First-principles data

r2SCAN+rVV10 run on NiI2Br2 (No. 12) finished: maximum local moment m_max = 1.50 μB, saturation magnetisation μ_0M_s = 0.00 T, energy by which FM order is favored over the best competing order = -10 meV per magnetic atom
r²SCAN run on Cs2CdGeBr6 (P4mm) finished: net spin moment = 0.00 μB per atom